When a Si atom (bonded to 3 O at 1.61 to 1.64 Å and 1 Si at 2.31 Å; 1.5 Å from the defect's centre; 2.1 Å into the amorphous SiO2 from the interface) at an O vacancy (charge 0; 2.5 Å into the amorphous SiO2 from the interface) in a stack of SiO₂/Si(110) is calculated with HSE06 ΔSCF (remark: atoms' shifts narrowly missed their lab check; one small model of the interface; the frozen core made Si's shifts 12% too large in test molecules), the core-level Si 2p binding-energy shift (relative to the same atom without the defect) is -0.79 eV.